* amorphous In-Ga oxide (In:Ga = 1:5), O atom (neighbours Ga at 1.86 Å (which has 4 O), Ga at 1.87 Å (4 O), Ga at 1.89 Å (4 O)), defect-free, quenched sample 5, 1 eV broadening, energy scale calibrated to ZnO's measured peak: r2SCAN with a full core hole (remark: not checked against measurements; a learned potential made the glass) absolute height of the 1st of 4 peaks in the oxygen K-edge absorption spectrum 1.32 Mb, X-ray absorption cross-section σ at the 2nd of 4 O K-edge peaks 1.02 Mb, σ$_{abs}$ at the 3rd of 4 O K-edge peaks 0.78 Mb, O K-edge absorption cross section at the 4th of 4 peaks 0.44 Mb
* InGaZnO$_4$ (amorphous, low density, 5.24 g/cm³), mean spectrum of 64 random O atoms, defect-free model, absolute energies fixed by the experimental peak of ZnO, 1 eV broadening applied: LAK with a full core hole on r2SCAN geometries (remark: not checked against measurements; a learned potential made the glass) O K-edge peak absorption cross section (single peak) 0.92 Mb
* a-In–Ga–Zn–O with cation ratio In:Ga:Zn = 1:3:2, O atom (neighbours Ga at 1.83 Å (which has 4 O), Zn at 1.97 Å (4 O), In at 2.20 Å (6 O)), pristine, quenched model 8, 1 eV broadening, energies calibrated against the measured ZnO peak: r2SCAN with half a core hole (remark: not checked against measurements; a learned potential made the glass) absolute height of the 1st of 3 peaks in the oxygen K-edge absorption spectrum 1.20 Mb, X-ray absorption cross-section σ at the 2nd of 3 O K-edge peaks 0.90 Mb, σ$_{abs}$ at the 3rd of 3 O K-edge peaks 0.59 Mb
* amorphous gallium-zinc oxide (1:1 Ga:Zn), O atom (of a hydroxyl; neighbours Ga at 1.88 Å (which has 4 O), Zn at 1.94 Å (4 O); H at 0.981 Å; 0.98 Å from the defect) at interstitial H (charge +1; as a hydroxyl; nearest metals Zn at 2.3 Å, Zn at 2.3 Å, Ga at 2.4 Å, Zn at 2.5 Å and Ga at 3.0 Å), 1 eV line broadening, absolute energy scale set by the measured peak of ZnO: LAK with a full core hole on r2SCAN geometries (remark: not checked against measurements; a learned potential made the glass) absolute height of the 1st of 2 peaks in the oxygen K-edge absorption spectrum 1.48 Mb, X-ray absorption cross-section σ at the 2nd of 2 O K-edge peaks 0.39 Mb
* amorphous gallium-zinc oxide (2:1 Ga:Zn), O atom (neighbours Ga at 1.76 Å (which has 4 O), Ga at 1.77 Å (4 O); 3.58 Å from the defect) at an O vacancy (charge +2; the missing O was bonded to 3 Ga and 1 Zn; nearest metals Ga at 2.4 Å, Ga at 2.4 Å, Ga at 2.5 Å, Zn at 2.7 Å and Zn at 3.0 Å), 1 eV line broadening, absolute energy scale set by the measured peak of ZnO: LAK with a full core hole on r2SCAN geometries (remark: not checked against measurements; a learned potential made the glass; includes a lasting rearrangement of the glass) absolute height of the 1st of 4 peaks in the oxygen K-edge absorption spectrum 0.93 Mb, X-ray absorption cross-section σ at the 2nd of 4 O K-edge peaks 0.80 Mb, σ$_{abs}$ at the 3rd of 4 O K-edge peaks 0.81 Mb, O K-edge absorption cross section at the 4th of 4 peaks 0.44 Mb
* amorphous gallium-zinc oxide (1:5 Ga:Zn), O atom (neighbours Ga at 1.85 Å (which has 4 O), Zn at 1.97 Å (4 O), Zn at 2.01 Å (4 O), Zn at 2.03 Å (3 O); 3.35 Å from the defect) at an O vacancy (charge 0; the missing O was bonded to 4 Zn; nearest metals Zn at 1.5 Å, Zn at 1.7 Å, Zn at 2.4 Å, Zn at 2.9 Å and Zn at 3.0 Å), 1 eV line broadening, absolute energy scale set by the measured peak of ZnO: r2SCAN with a full core hole (remark: not checked against measurements; a learned potential made the glass; includes a lasting rearrangement of the glass) absolute height of the 1st of 2 peaks in the oxygen K-edge absorption spectrum 1.21 Mb, X-ray absorption cross-section σ at the 2nd of 2 O K-edge peaks 1.20 Mb
* amorphous gallium-zinc oxide (1:2 Ga:Zn), O atom (neighbours Ga at 1.82 Å (which has 4 O), Zn at 1.91 Å (4 O), Zn at 1.97 Å (4 O)), pristine, quenched model 6, 1 eV broadening, energies calibrated against the measured ZnO peak: r2SCAN with half a core hole (remark: not checked against measurements; a learned potential made the glass) absolute height of the 1st of 2 peaks in the oxygen K-edge absorption spectrum 1.20 Mb, X-ray absorption cross-section σ at the 2nd of 2 O K-edge peaks 0.59 Mb
* a-In–Ga–Zn–O with cation ratio In:Ga:Zn = 2:1:3, O atom (of a hydroxyl; neighbours Zn at 2.03 Å (which has 4 O), In at 2.16 Å (5 O), In at 2.41 Å (6 O); H at 1.019 Å; 1.02 Å from the defect) at interstitial H (charge +1; as a hydroxyl; nearest metals Zn at 2.4 Å, Zn at 2.4 Å, In at 2.7 Å, In at 2.8 Å and In at 2.8 Å), 1 eV line broadening, absolute energy scale set by the measured peak of ZnO: LAK with a full core hole on r2SCAN geometries (remark: not checked against measurements; a learned potential made the glass) absolute height of the 1st of 2 peaks in the oxygen K-edge absorption spectrum 0.83 Mb, X-ray absorption cross-section σ at the 2nd of 2 O K-edge peaks 1.49 Mb
* a-In–Ga–Zn–O with cation ratio In:Ga:Zn = 1:1:2, O atom (of a hydroxyl; neighbours Zn at 2.08 Å (which has 4 O), Zn at 2.11 Å (4 O), In at 2.13 Å (5 O); H at 0.988 Å; 0.99 Å from the defect) at interstitial H (charge +1; as a hydroxyl; nearest metals Zn at 2.4 Å, Zn at 2.6 Å, Ga at 2.6 Å, In at 2.8 Å and Ga at 2.8 Å), 1 eV line broadening, absolute energy scale set by the measured peak of ZnO: LAK with a full core hole on r2SCAN geometries (remark: not checked against measurements; a learned potential made the glass) O K-edge peak absorption cross section (single peak) 1.48 Mb
* amorphous In-Zn oxide (In:Zn = 1:2), O atom (neighbours Zn at 1.91 Å (which has 4 O), In at 2.09 Å (6 O), In at 2.10 Å (6 O)), defect-free, quenched sample 5, 1 eV broadening, energy scale calibrated to ZnO's measured peak: r2SCAN with a full core hole (remark: not checked against measurements; a learned potential made the glass) absolute height of the 1st of 2 peaks in the oxygen K-edge absorption spectrum 0.89 Mb, X-ray absorption cross-section σ at the 2nd of 2 O K-edge peaks 0.87 Mb
* a-In–Ga–Zn–O with cation ratio In:Ga:Zn = 1:4:1, O atom (neighbours Ga at 1.91 Å (which has 5 O), Zn at 2.12 Å (4 O), In at 2.12 Å (5 O), In at 2.37 Å (6 O); 2.41 Å from the defect) at an O vacancy (charge +2; the missing O was bonded to 2 Ga and 1 Zn; nearest metals Ga at 1.9 Å, Zn at 2.1 Å, Ga at 2.6 Å, Ga at 3.4 Å and Ga at 3.4 Å), 1 eV line broadening, absolute energy scale set by the measured peak of ZnO: r2SCAN with half a core hole (remark: not checked against measurements; a learned potential made the glass; includes a lasting rearrangement of the glass) absolute height of the 1st of 3 peaks in the oxygen K-edge absorption spectrum 1.11 Mb, X-ray absorption cross-section σ at the 2nd of 3 O K-edge peaks 1.01 Mb, σ$_{abs}$ at the 3rd of 3 O K-edge peaks 0.58 Mb
* a-In–Ga–Zn–O with cation ratio In:Ga:Zn = 10:1:1, O atom (neighbours In at 2.15 Å (which has 5 O), In at 2.23 Å (5 O), In at 2.29 Å (6 O), In at 2.33 Å (5 O)), pristine, quenched model 6, 1 eV broadening, energies calibrated against the measured ZnO peak: r2SCAN with half a core hole (remark: not checked against measurements; a learned potential made the glass) absolute height of the 1st of 2 peaks in the oxygen K-edge absorption spectrum 1.27 Mb, X-ray absorption cross-section σ at the 2nd of 2 O K-edge peaks 1.09 Mb
* a-In–Ga–Zn–O with cation ratio In:Ga:Zn = 2:3:1, O atom (of a hydroxyl; neighbours Ga at 1.97 Å (which has 5 O), Ga at 1.97 Å (5 O); H at 0.974 Å; 0.97 Å from the defect) at interstitial H (charge +1; as a hydroxyl; nearest metals Ga at 2.4 Å, Ga at 2.5 Å, Ga at 2.9 Å, Ga at 2.9 Å and In at 3.4 Å), 1 eV line broadening, absolute energy scale set by the measured peak of ZnO: r2SCAN with a full core hole (remark: not checked against measurements; a learned potential made the glass) absolute height of the 1st of 3 peaks in the oxygen K-edge absorption spectrum 1.65 Mb, X-ray absorption cross-section σ at the 2nd of 3 O K-edge peaks 0.73 Mb, σ$_{abs}$ at the 3rd of 3 O K-edge peaks 0.78 Mb
* a-In–Ga–Zn–O with cation ratio In:Ga:Zn = 3:2:1, O atom (of a hydroxyl; neighbours Ga at 1.99 Å (which has 5 O), In at 2.25 Å (6 O), In at 2.28 Å (6 O); H at 1.008 Å; 1.01 Å from the defect) at interstitial H (charge +1; as a hydroxyl; nearest metals In at 2.6 Å, In at 2.6 Å, Ga at 2.6 Å, Ga at 2.7 Å and In at 3.0 Å), 1 eV line broadening, absolute energy scale set by the measured peak of ZnO: r2SCAN with a full core hole (remark: not checked against measurements; a learned potential made the glass) absolute height of the 1st of 2 peaks in the oxygen K-edge absorption spectrum 0.82 Mb, X-ray absorption cross-section σ at the 2nd of 2 O K-edge peaks 1.16 Mb
* amorphous indium-gallium oxide (1:2 In:Ga), O atom (neighbours Ga at 1.81 Å (which has 4 O), Ga at 1.83 Å (4 O), In at 2.21 Å (5 O)), pristine, quenched model 3, 1 eV broadening, energies calibrated against the measured ZnO peak: LAK with a full core hole on r2SCAN geometries (remark: not checked against measurements; a learned potential made the glass) absolute height of the 1st of 2 peaks in the oxygen K-edge absorption spectrum 1.25 Mb, X-ray absorption cross-section σ at the 2nd of 2 O K-edge peaks 0.63 Mb
* amorphous indium-gallium oxide (2:1 In:Ga), O atom (neighbours Ga at 1.91 Å (which has 4 O), Ga at 1.98 Å (5 O), In at 2.28 Å (6 O), In at 2.32 Å (6 O)), pristine, quenched model 7, 1 eV broadening, energies calibrated against the measured ZnO peak: r2SCAN with a full core hole (remark: not checked against measurements; a learned potential made the glass) absolute height of the 1st of 2 peaks in the oxygen K-edge absorption spectrum 1.39 Mb, X-ray absorption cross-section σ at the 2nd of 2 O K-edge peaks 0.79 Mb